{"formula": "Co-doped antipolar orthorhombic Pbca Hf0.5Zr0.5O2 with 9.38% Co on the cation sites and 4.69% charge-compensating O vacancies on the O sites", "case": "stress-free, Zr15Hf14Co3O61 SQS supercell, one configuration", "xc": "PBEsol", "remark": "not checked against measurements", "energy difference from the polar Pca2_1 phase, E − E(Pca2_1) [meV per formula unit]": -11.9}
{"formula": "gas-phase reaction Zr(CH3O)(MeCp)2(CH3) → Zr(HCHO)(MeCp)2 + CH4", "xc": "transition-state theory on ωB97M-V//PBE0-D3(BJ) with Lindemann falloff", "remark": "this method missed its lab check on main-group rates", "base-10 logarithm of the reaction rate constant in s⁻¹ at 300 °C in N2 at 100 Pa": -1.5}